At the HSE06 level, GaAl5SbAs5 [P3m1, No. 156] (under biaxial strain of -1.5% in the (0001) plane) shows a calculated band-gap energy of 1.02 eV.
At the r2SCAN level, K2NaIrH6 [Fm-3m, No. 225] shows an average ε_∞ of 3.220, a n_∞ (orientational average) of 1.794 and an optical birefringence (extraordinary minus ordinary) of 0.000.
According to PBEsol, NaAsSe2 [R3m, No. 160] has a m_e* of 0.14 m_e.
At the HSE06 level, CoPS [Pmn21] (-2% uniaxial strain along [100]) shows a calculated band-gap energy of 0.98 eV. Experiment gives unstrained CoPS (pyrite-type derivative, tetragonal) a band gap of 0.4 eV (298 K).
At the TM level, SrAuSi [P63/mmc, No. 194] shows an enthalpy of formation of -0.57 eV per atom.
At the HSE06 level, V3Cu2 [I4/mmm, No. 139] (at a pressure of 9 GPa) shows a density of states N(E) averaged over approximately E_F ± 0.2 eV of 0.495 states/eV per atom.
According to SevenNet-l3i5 (machine-learned potential), Cd5SSe3Te [R3m] has an average volume per atom of 30.3 Å3/atom.
According to HSE06, MgAg2Al2 [C2/m, No. 12] (under biaxial strain of +2.4% in the (001) plane) (remark: without LO-TO splitting) has a highest phonon wavenumber at q = 0 (without LO–TO splitting) of 296 cm^-1.
At the r2SCAN level, TiNbMn2 [P4/mmm] shows a total magnetic moment per atom of 0.15 μB/atom.
According to r2SCAN, Pt3Si [Pm-3m, No. 221] has an average volume per atom of 14.6 Å3/atom.
According to PET-OMat-S (machine-learned potential), Co4HfNbSi4 [Cmmm] has a B_0 of 192 GPa.
According to r2SCAN, Na2YBiO4 [P2/m, No. 10] has a calculated band-gap energy of 2.58 eV.
At the HSE06 level, GaAl2N3 [I4/mmm, No. 139] shows an average volume per atom of 8.6 Å3/atom.
At the HSE06 level, TaIrRhZn [I-4m2] shows an enthalpy of formation of -0.77 eV per atom.
At the SevenNet-l3i5 (machine-learned potential) level, BaMgOS [P63mc, No. 186] shows a VRH shear modulus G of 22.88 GPa, a Hill Young's modulus E_H of 59.38 GPa, an elastic stiffness coefficient c11 of 76.98 GPa, an elastic stiffness coefficient c12 of 35.67 GPa, an elastic stiffness coefficient c13 of 35.26 GPa and an elastic stiffness coefficient c33 of 73.87 GPa.
At the PBEsol+SOC level, rhombohedral NiF3 [R-3c, No. 167] shows a total magnetic moment per atom of 0.25 μB/atom.
At the HISS level, NaInS [Cmcm] shows an average volume per atom of 25.1 Å3/atom.
According to PBEsol, Mg4AuTl [I422, No. 97] has a minimum optical phonon frequency ω_min at the Γ point (imaginary modes negative) of 49.24 cm^-1.
At the HSE06 level, SnHfO3 [R3m, No. 160] shows a calculated smallest valence-to-conduction band gap at the same k-point of 3.739 eV.
At the r2SCAN level, Eu3Mg2Cu2P4 [P-3m1, No. 164] (in the unit cell of Ba3Mg2Cu2P4) shows a minimum optical phonon frequency ω_min at the Γ point (imaginary modes negative) of 40.18 cm^-1.
At the HSE06 level, AgTaCl6 [R-3] (at 1 GPa) shows a cell parameter a of 6.322 angstrom, a lattice parameter c of 17.39 angstrom, a crystal density of 4.149 g/cc, a mean nearest-neighbor separation of 2.401 angstrom, a shortest Cl nearest-neighbour distance of 2.350 angstrom and a longest Cl bond length in the first coordination shell of 2.350 angstrom.
According to HSE06, TaVGe [Imma, No. 74] has a minimum optical phonon frequency ω_min at the Γ point (imaginary modes negative) of 104.7 cm^-1.
At the HSE06 level, NaBeBi [P63/mmc, No. 194] shows an enthalpy of formation of -0.08 eV per atom.
According to r2SCAN, RbAlBr6 [P1] has a calculated smallest valence-to-conduction band gap at the same k-point of 2.529 eV.